BiS2Sc4 [Cmcm, #63]
functional: r2SCAN
root-mean-square displacement of Sc along one axis at 0 K: 0.049 Å
root-mean-square displacement of Bi along one axis at 0 K: 0.033 Å
root-mean-square displacement of S along one axis at 0 K: 0.047 Å

FeH10N4O8S2 [P-1, #2]
functional: r²SCAN+U+rVV10
root-mean-square displacement of Fe along one axis at 0 K: 0.046 Å
root-mean-square displacement of N along one axis at 0 K: 0.065 Å
root-mean-square displacement of H along one axis at 0 K: 0.137 Å
root-mean-square displacement of S along one axis at 0 K: 0.045 Å
root-mean-square displacement of O along one axis at 0 K: 0.066 Å

AuCr2Se4 [Fd-3m, #227]
functional: r2SCAN
root-mean-square displacement of Au along one axis at 0 K: 0.039 Å
root-mean-square displacement of Cr along one axis at 0 K: 0.044 Å
root-mean-square displacement of Se along one axis at 0 K: 0.041 Å

NiS14Si2Y6 [P3, #143]
functional: r2SCAN
root-mean-square displacement of Y along one axis at 0 K: 0.041 Å
root-mean-square displacement of Ni along one axis at 0 K: 0.047 Å
root-mean-square displacement of Si along one axis at 0 K: 0.047 Å
root-mean-square displacement of S along one axis at 0 K: 0.051 Å

ordered Sc0.5Al0.5N [Pmc21, #26]
functional: r2SCAN
root-mean-square displacement of Sc along one axis at 0 K: 0.040 Å
root-mean-square displacement of Al along one axis at 0 K: 0.044 Å
root-mean-square displacement of N along one axis at 0 K: 0.052 Å

F8MgNi3 [R-3m, #166]
functional: r²SCAN+U+rVV10
root-mean-square displacement of Mg along one axis at 0 K: 0.055 Å
root-mean-square displacement of Ni along one axis at 0 K: 0.042 Å
root-mean-square displacement of F along one axis at 0 K: 0.058 Å

BPrPt3 [P4mm, #99]
functional: r2SCAN
root-mean-square displacement of Pr along one axis at 0 K: 0.034 Å
root-mean-square displacement of Pt along one axis at 0 K: 0.030 Å
root-mean-square displacement of B along one axis at 0 K: 0.062 Å

CsH4N2O2P [P43212, #96]
functional: r2SCAN
root-mean-square displacement of Cs along one axis at 0 K: 0.049 Å
root-mean-square displacement of P along one axis at 0 K: 0.051 Å
root-mean-square displacement of O along one axis at 0 K: 0.072 Å
root-mean-square displacement of N along one axis at 0 K: 0.073 Å
root-mean-square displacement of H along one axis at 0 K: 0.138 Å

Sc3Te2S2 [C2/m]
functional: r2SCAN
root-mean-square displacement of Sc along one axis at 0 K: 0.049 Å
root-mean-square displacement of Te along one axis at 0 K: 0.038 Å
root-mean-square displacement of S along one axis at 0 K: 0.050 Å

DyNaS2 [R-3m, #166]
functional: r2SCAN
root-mean-square displacement of Na along one axis at 0 K: 0.071 Å
root-mean-square displacement of Dy along one axis at 0 K: 0.034 Å
root-mean-square displacement of S along one axis at 0 K: 0.051 Å

beta-Cl3Tc
functional: r²SCAN+rVV10
root-mean-square displacement of Tc along one axis at 0 K: 0.036 Å
root-mean-square displacement of Cl along one axis at 0 K: 0.053 Å

Ni2O6ScTa [R3, #146]
functional: r²SCAN+U
root-mean-square displacement of Ni along one axis at 0 K: 0.039 Å
root-mean-square displacement of Sc along one axis at 0 K: 0.040 Å
root-mean-square displacement of Ta along one axis at 0 K: 0.027 Å
root-mean-square displacement of O along one axis at 0 K: 0.053 Å

Al2O6W [P42/mnm, #136]
functional: r2SCAN
root-mean-square displacement of Al along one axis at 0 K: 0.043 Å
root-mean-square displacement of W along one axis at 0 K: 0.025 Å
root-mean-square displacement of O along one axis at 0 K: 0.050 Å

Cu3Zn(OH)6Cl2 [R-3m]
functional: r2SCAN
root-mean-square displacement of Cu along one axis at 0 K: 0.045 Å
root-mean-square displacement of Zn along one axis at 0 K: 0.046 Å
root-mean-square displacement of O along one axis at 0 K: 0.059 Å
root-mean-square displacement of H along one axis at 0 K: 0.132 Å
root-mean-square displacement of Cl along one axis at 0 K: 0.060 Å

CrO5V [Pnma, #62]
functional: r²SCAN+U
root-mean-square displacement of Cr along one axis at 0 K: 0.039 Å
root-mean-square displacement of V along one axis at 0 K: 0.041 Å
root-mean-square displacement of O along one axis at 0 K: 0.064 Å

CoCrO4 [Cmcm, #63]
functional: r²SCAN+U
root-mean-square displacement of Co along one axis at 0 K: 0.042 Å
root-mean-square displacement of Cr along one axis at 0 K: 0.038 Å
root-mean-square displacement of O along one axis at 0 K: 0.059 Å

AsMgMnO6 [P-31c, #163]
functional: r²SCAN+U
root-mean-square displacement of Mg along one axis at 0 K: 0.053 Å
root-mean-square displacement of Mn along one axis at 0 K: 0.036 Å
root-mean-square displacement of As along one axis at 0 K: 0.035 Å
root-mean-square displacement of O along one axis at 0 K: 0.053 Å

Ni3Sn4 [R-3m, #166]
functional: r2SCAN
root-mean-square displacement of Ni along one axis at 0 K: 0.043 Å
root-mean-square displacement of Sn along one axis at 0 K: 0.037 Å

CsPb [I41/acd, #142]
functional: r2SCAN
root-mean-square displacement of Cs along one axis at 0 K: 0.056 Å
root-mean-square displacement of Pb along one axis at 0 K: 0.045 Å

B2 AlNi
functional: r2SCAN
root-mean-square displacement of Ni along one axis at 0 K: 0.043 Å
root-mean-square displacement of Al along one axis at 0 K: 0.048 Å

CaTaWO6 [P42nm]
functional: r²SCAN+U
root-mean-square displacement of Ca along one axis at 0 K: 0.046 Å
root-mean-square displacement of Ta along one axis at 0 K: 0.028 Å
root-mean-square displacement of W along one axis at 0 K: 0.026 Å
root-mean-square displacement of O along one axis at 0 K: 0.056 Å

F3O2Re [P21/c, #14]
functional: r²SCAN+rVV10
root-mean-square displacement of Re along one axis at 0 K: 0.034 Å
root-mean-square displacement of O along one axis at 0 K: 0.066 Å
root-mean-square displacement of F along one axis at 0 K: 0.065 Å

As2Mg2Sr [P-3m1, #164]
functional: r²SCAN+rVV10
root-mean-square displacement of Sr along one axis at 0 K: 0.043 Å
root-mean-square displacement of Mg along one axis at 0 K: 0.057 Å
root-mean-square displacement of As along one axis at 0 K: 0.042 Å

Sr2Zn2O2TeSe [P3m1]
functional: r2SCAN
root-mean-square displacement of Sr along one axis at 0 K: 0.043 Å
root-mean-square displacement of Zn along one axis at 0 K: 0.047 Å
root-mean-square displacement of O along one axis at 0 K: 0.060 Å
root-mean-square displacement of Te along one axis at 0 K: 0.039 Å
root-mean-square displacement of Se along one axis at 0 K: 0.043 Å

Mg2MoN4Zn [I-42m, #121]
functional: r2SCAN
root-mean-square displacement of Mg along one axis at 0 K: 0.050 Å
root-mean-square displacement of Zn along one axis at 0 K: 0.043 Å
root-mean-square displacement of Mo along one axis at 0 K: 0.031 Å
root-mean-square displacement of N along one axis at 0 K: 0.053 Å

Mg6ZnVO8 [P4/mmm]
functional: r²SCAN+U
root-mean-square displacement of Mg along one axis at 0 K: 0.048 Å
root-mean-square displacement of Zn along one axis at 0 K: 0.040 Å
root-mean-square displacement of V along one axis at 0 K: 0.036 Å
root-mean-square displacement of O along one axis at 0 K: 0.052 Å

Nb4GaC3 [P63/mmc]
functional: r2SCAN
root-mean-square displacement of Nb along one axis at 0 K: 0.031 Å
root-mean-square displacement of Ga along one axis at 0 K: 0.044 Å
root-mean-square displacement of C along one axis at 0 K: 0.050 Å

CsF6Fe3O6Se2 [P-3m1, #164]
functional: r²SCAN+U
root-mean-square displacement of Cs along one axis at 0 K: 0.049 Å
root-mean-square displacement of Fe along one axis at 0 K: 0.040 Å
root-mean-square displacement of Se along one axis at 0 K: 0.040 Å
root-mean-square displacement of O along one axis at 0 K: 0.063 Å
root-mean-square displacement of F along one axis at 0 K: 0.070 Å

O6Sc2W [P42/mnm, #136]
functional: r2SCAN
root-mean-square displacement of Sc along one axis at 0 K: 0.042 Å
root-mean-square displacement of W along one axis at 0 K: 0.027 Å
root-mean-square displacement of O along one axis at 0 K: 0.055 Å

Ni2O5Sr3 [Immm, #71]
functional: r²SCAN+U
root-mean-square displacement of Sr along one axis at 0 K: 0.037 Å
root-mean-square displacement of Ni along one axis at 0 K: 0.037 Å
root-mean-square displacement of O along one axis at 0 K: 0.058 Å

C3Ta2Ti [Immm, #71]
functional: r2SCAN
root-mean-square displacement of Ti along one axis at 0 K: 0.038 Å
root-mean-square displacement of Ta along one axis at 0 K: 0.026 Å
root-mean-square displacement of C along one axis at 0 K: 0.049 Å

Al2NiY [Cmcm, #63]
functional: r2SCAN
root-mean-square displacement of Y along one axis at 0 K: 0.039 Å
root-mean-square displacement of Ni along one axis at 0 K: 0.042 Å
root-mean-square displacement of Al along one axis at 0 K: 0.051 Å